Calculations on the elementary step Al(CH₃)₂Cl* + * → Al(CH₃)Cl* + CH₃* on Cu(111) with r2SCAN+rVV10//rev-vdW-DF2 (remark: this method puts whole depositions too far uphill) yield a surface reaction energy ΔE, each adsorbate in its own cell of 0.19 eV.
Calculations on the MoSi₂(101̄1) surface reaction CH₂CHC* → CHCHC* + H* (hexagonal crystal structure, Si-terminated slab) with optB88-vdW//rev-vdW-DF2 (remark: not checked against measurements) yield a surface reaction energy ΔE, each adsorbate in its own cell of -0.30 eV.
Calculations on the reaction C8H18O3P* + H2 → OctPO3H2 + H* at a full inhibitor layer of octylphosphonic acid (bound by OctPO3H2 + OH* → PC8H18O3* + H2O; 0.7 per nm²) on methylated amorphous SiO₂ as a model for SiOCH, with 2.8 Si–CH₃ nm⁻² and 1.4 OH nm⁻² (slab cell with a surface area of 1.45 nm²) with ωB97M-V//r2SCAN+rVV10 (remark: r2SCAN+rVV10 missed its lab check on layers' densities and losses; one patch of a glass that a learned potential made; the slab may have a lower form) yield an adsorbed-product state energy with respect to the isolated reactants of 0.94 eV, a ΔE, separated reactants → separated products of 1.81 eV and a ΔE_des (gaseous product) of 0.87 eV.
Calculations on the elementary step Mo(PF₂)(PF₃)₂* + * → Mo(PF₂)(PF₃)* + PF₃* on Mo(110) with RPBE//rev-vdW-DF2 (remark: this method puts whole depositions too far uphill) yield a surface reaction energy ΔE, each adsorbate in its own cell of -0.68 eV.
Calculations on the reaction N-H* + MoO2Cl2 → N-MoO2Cl* + HCl at a full inhibitor layer of benzenethiol (bound by PhSH + NH2* → C6H5S* + NH3; 3.4 per nm²), less one molecule per cell, on a-Si₃N₄ with 4.3 NH₂/nm² and 4.3 NH/nm² (slab cell with a surface area of 1.16 nm²) with r2SCAN+rVV10 (remark: not checked against measurements; its edge-sharing tetrahedra may be unusually reactive; one patch of a glass that a learned potential made; other bonds change too; the slab has a lower form) yield an adsorbed-product state energy with respect to the isolated reactants of -0.61 eV and a ΔE, separated reactants → separated products of 0.14 eV.
Calculations on the reaction O-H* + MoO2Cl2 → O-MoOCl2(OH)* on a-Ta₂O₅ with a surface OH coverage of 4.7 per nm² (slab cell with a surface area of 1.27 nm²) with HSE06-D3(BJ)//r2SCAN+rVV10 (remark: not checked against measurements; one patch of a glass that a learned potential made; other bonds change too; the slab has a lower form) yield a reaction energy from the separated reactants to the adsorbed products, with the surface annealed of -1.95 eV.
With optB88-vdW//rev-vdW-DF2, we obtain for CHNH(a) → HCN(a) + H(a) on the (110) face of CsCl-prototype RuSi terminated by both Ru and Si (remark: not checked against measurements) a surface reaction energy ΔE, each adsorbate in its own cell of 0.55 eV.
With optB88-vdW//r2SCAN+rVV10, we obtain for the reaction Mo(NMe2)4 → Mo(NMe2)3* + NMe2* (Mo(NMe2)4 = tetrakis(dimethylamido)molybdenum) at a full inhibitor layer of aniline (bound by aniline → C6H6N* + ½ H2; 2.0 per nm²) on bare W(110) (1.48 nm² cell) (remark: not checked against measurements; a product has no bond to the surface, and might desorb) an adsorbed-product state energy with respect to the isolated reactants of -0.05 eV.
Calculations on the reaction PF2* → PF* + F* on Si-terminated NiSi2(111) with RPBE//rev-vdW-DF2 (remark: not checked against measurements) yield a surface reaction energy ΔE, each adsorbate in its own cell of -0.92 eV.
Calculations on the reaction SiMe3(NMe2) → SiMe3* + NMe2* (SiMe3(NMe2) = (dimethylamino)trimethylsilane) on Ru(0001) (clean surface) (slab cell with a surface area of 1.01 nm²) with r2SCAN+rVV10 (remark: not checked against measurements) yield a reaction energy from the separated reactants to the adsorbed products, with the surface annealed of -2.14 eV.
With ωB97M-V//r2SCAN+rVV10, we obtain for the reaction OH* + CF3COOH → O2CCF3* + H2O (surface group's replacement) on hydroxylated wurtzite ZnO(0001) (5.6 bridging OH nm⁻²) (lateral cell area of 1.08 nm²) (remark: not checked against measurements; the polar slab has an unscreened field) a reaction energy from separated reactants to separated products, best site found of -1.40 eV.
With HSE06-D3(BJ)//r2SCAN+rVV10, we obtain for the reaction Ru(EtCp)* + H2 → RuH* + EtCpH on amorphous Al2O3 with 7.2 OH per nm², carrying the product of O-H* + Ru(EtCp)2 → O-Ru(EtCp)* + EtCpH (1.11 nm² cell) (remark: not checked against measurements; its electronic state is in doubt; one patch of a glass that a learned potential made; the reference surface relaxed to a lower form; the slab has a lower form) a ΔE, separated reactants → separated products of 3.77 eV and a ΔE_des (gaseous product) of 3.45 eV.
With r2SCAN+rVV10//rev-vdW-DF2, we obtain for the reaction Ir(C2H5)Cl2* → IrCl2* + C2H5* on Ir(111) (remark: this method puts whole depositions too far uphill; a bond is so stretched that an adsorbate may be little more than its pieces) a surface reaction energy ΔE, each adsorbate in its own cell of -0.14 eV.
Calculations on the ligand transfer F* + BCl3 → Cl* + BFCl2, which hands Cl to a top Hf atom (originally bonded to 5 F and 3 O) on fluorinated monoclinic HfO₂(1̄11) surface at a F coverage of 18.3 nm⁻² (A = 1.31 nm² per surface cell) with rev-vdW-DF2//r2SCAN+rVV10 (remark: not checked against measurements; a surface atom is also pulled from its site; the product has a lower form; the starting site has a lower form; the surface is metastable, as it has a lower form) yield an E_rxn, isolated reactants to isolated products of 0.14 eV and an energy to desorb the gaseous product of 0.38 eV.
With rev-vdW-DF2//r2SCAN+rVV10, we obtain for the reaction O-H* + Ru(EtCp)2 → O-Ru(EtCp)* + EtCpH (Ru(EtCp)2 = bis(ethylcyclopentadienyl)ruthenium) at a full inhibitor layer of aniline (bound by aniline + OH* → C6H6N* + H2O; 2.7 per nm²), less one molecule per cell, on a-TiO₂ with a surface OH coverage of 4.1 per nm² (slab cell with a surface area of 1.46 nm²) (remark: not checked against measurements; one patch of a glass that a learned potential made; the separated products may be too high) a ΔE, separated reactants → separated products of 0.66 eV.
Calculations on the reaction CoH(PF3)2* → Co(PF3)2* + H* on Si-terminated CoSi2(111) with rev-vdW-DF2 (remark: this method puts whole depositions too far uphill) yield a surface reaction energy ΔE, each adsorbate in its own cell of -0.34 eV.